Computed values

When AgAuSnTiTe4 [C2] is calculated with GGA-PBEsol, the energy of mixing from Ag2SnTiTe4 and Au2SnTiTe4 in the Fmm2 structure is 1.179 meV/atom.